Computed values

AgAuTe (silver gold telluride) (space group C2/m) by WC -> density of states within about 0.4 eV of the Fermi level 0.218 states/eV per atom
perovskite YTiO3, point defect N_O (4-fold site), substitution level 1/24 by r2SCAN meta-GGA -> theoretical widest gap near the Fermi level 2.602 eV, theoretical gap between filled and empty levels 0.042 eV [experiment: undoped YTiO3 (Pnma): band gap = 1.0 eV (Mott gap, approximate)]
Ca2IrRhAl (space group Imm2) by DFT (PBEsol) -> volume 20.0 Å³/atom
Cd6S2Se3Te (space group P31m), (10-10) surface, 19.3 Å film by HSE06 hybrid DFT -> ionization potential 6.23 eV